DFT results

Crystal	Symmetry	Method	Heat of formation [eV per atom]
GeSiO4	F-43m	DFT (PBE)	-2.1
monoclinic tantalum niobium phosphide TaNb₂P₃	P2/m, #10	PET-OMat-S (machine-learned potential)	-0.5